At the PBE level, Ag1 Se3 [Im3̄m] shows a ΔEf of 0.04 eV per atom. At the PBEsol level, Hf4 N6 Ti1 Zr1 [C2/m] shows a ΔEf of -1.95 eV per atom. According to PBE, Ge2 N4 Si1 [Imma] has a ΔEf of -0.27 eV per atom. At the optB88-vdW level, Al3In3S7 [Pm] (remark: doubtful: it includes the strain energy of another functional's geometry) shows a ΔEf of -0.93 eV per atom. At the PBE level, Al1 Na1 S1 Se1 [R3m] (remark: doubtful: it includes the strain energy of another functional's geometry) shows a ΔEf of -1.05 eV per atom. At the PBE level, C5 Nb1 Ta2 V2 [Immm] shows a ΔEf of -0.55 eV per atom. According to MACE-MPA-0 (machine-learned potential), Al2PAs [Pmc21] has a ΔEf of -0.55 eV per atom. According to r2SCAN, As3 Ga6 N1 P2 [P31m] has a ΔEf of -0.40 eV per atom.